{"formula": "BN (boron nitride)", "sg": "F-43m, cubic", "case": "ruthenium-for-boron substitution (RuB)", "xc": "DD-RSH-CAM", "distance from the Ru atom to its nearest neighbour, N (charge -1) [Å]": 1.87, "displacement of the Ru atom from the lattice site (charge -1) [Å]": 0.05, "distance from the Ru atom to its nearest neighbour, N (charge -2) [Å]": 1.91, "displacement of the Ru atom from the lattice site (charge -2) [Å]": 0.01}
{"formula": "Al₇InN₈", "sg": "Cm, monoclinic", "case": "ruthenium-for-aluminum substitution (RuAl), an ordered alloy, on the 4b site with 4 N neighbours at a mean 1.90 Å", "xc": "hybrid DFT (HSE06)", "distance from the Ru atom to its nearest neighbour, N (charge -1) [Å]": 2.08, "displacement of the Ru atom from the lattice site (charge -1) [Å]": 0.15, "distance from the Ru atom to its nearest neighbour, N (charge -2) [Å]": 2.21, "displacement of the Ru atom from the lattice site (charge -2) [Å]": 0.15}
{"formula": "ScAl7N8", "sg": "Cm", "case": "interstitial Ru, an ordered alloy", "xc": "hybrid DFT (HSE06)", "distance from the Ru atom to its nearest neighbour, N (charge +3) [Å]": 1.95, "distance from the Ru atom to its nearest neighbour, N (charge +2) [Å]": 2.06, "distance from the Ru atom to its nearest neighbour, N (charge +1) [Å]": 2.24, "distance from the Ru atom to its nearest neighbour, N (charge 0) [Å]": 1.97, "distance from the Ru atom to its nearest neighbour, N (charge -1) [Å]": 2.02, "distance from the Ru atom to its nearest neighbour, N (charge -2) [Å]": 2.06}